Calculated properties

We ran r2SCAN, from the Fermi surface on hexagonal Ga1 Hf2 N1 in P6$_{3}$/mmc and found that its mean plasma frequency is 4.38 eV. We ran r2SCAN+rVV10 on orthorhombic Hg2 S3 Zn1 in Cmc2$_{1}$ and found that its calculated density is 6.70 g/cc, its energy relative to competing phases is 32 meV/atom and its cohesive energy of the solid is 2.52 eV/atom. When tetragonal La2 Ni4 Si3 Zn1 in P4mm is calculated with r2SCAN meta-GGA (remark: the magnetic order is undecided), the net magnetic moment μ is 0.09 μB per atom. We ran r2SCAN meta-GGA on a (110) slab of orthorhombic Ca3 F2 Sn1 in Pnma and found that its ionization energy is 2.80 eV. When the (210) surface of Fe5Al4 in I4/mmm is calculated with r2SCAN meta-GGA, the surface energy σ is 1.97 J m-2. We ran r2SCAN meta-GGA on orthorhombic Mo3 Si3 W2 in Ibam and found that its E$_{f}$ is -0.30 eV/atom. When the (100) surface of Cd2SiS4 in I-42m is calculated with r2SCAN+rVV10, the surface energy σ is 0.51 J m-2. We ran r2SCAN meta-GGA on tetragonal Sb1 Te4 Y5 in I4/mmm and found that its E$_{f}$ is -1.52 eV/atom. We ran r2SCAN meta-GGA on ScInO3 in P63cm and found that its E$_{f}$ is -2.73 eV/atom. When orthorhombic Bi3 O1 Sr5 in Pnma is calculated with r2SCAN+rVV10, the E$_{f}$ is -1.52 eV/atom. We ran r2SCAN+rVV10 on BiInTe in P3m1 and found that its net magnetic moment μ is 0.00 μB per atom. We ran r2SCAN meta-GGA on the (11-20) surface of Hf5Sn3B in P63/mcm and found that its electron work function is 4.41 eV. When trigonal O4 Y2 in P-3m1 is calculated with r2SCAN meta-GGA, the E$_{f}$ is -3.11 eV/atom. We ran r2SCAN+rVV10 on a (111) slab of monoclinic Bi4 Ca1 O9 in P2/c and found that its ionization energy is 6.68 eV. We ran r2SCAN meta-GGA on cubic Pb1 Po1 in Fm-3m and found that its electronic dielectric permittivity ε$_{el}$ (r2SCAN meta-GGA) is 33.80. We ran r2SCAN+rVV10, harmonic on tetragonal Ba1 Sb2 Sn1 in I4/mcm and found that its RMS displacement of Sn along one axis at 298 K (r2SCAN+rVV10) is 0.1137 Å. When a (001) slab of monoclinic Ag2 S1 Se3 Si1 Zn1 in Cm is calculated with r2SCAN meta-GGA, the surface energy σ is 0.40 J m-2. We ran r2SCAN meta-GGA on a (001) slab of monoclinic Ag2 S3 Si1 in P2$_{1}$/c (remark: may be polar) and found that its surface energy σ is 0.65 J m-2. When Ba4CaZr5O15 in P4/mmm is calculated with r2SCAN meta-GGA, the net magnetic moment μ is 0.00 μB per atom. When ottemannite Sn2S3 in Pnma is calculated with HSE06+D3, the theoretical bandgap is 1.05 eV. Experiment gives Sn2S3 (Pnma) a band gap of 1.09 eV. We ran r2SCAN meta-GGA on the (110) surface of chalcopyrite LiInTe2 in I-42d and found that its ionization energy is 5.85 eV. When CaTi2O5 in Cmcm is calculated with r2SCAN meta-GGA, the theoretical bandgap is 2.88 eV. We ran r2SCAN meta-GGA on Ca3Rh4Sn4 in I-43m and found that its bulk modulus B$_{0}$ is 94 GPa. When cubic Co7 Pd1 in Fm-3m is calculated with r2SCAN meta-GGA, the net magnetic moment μ is 1.71 μB per atom.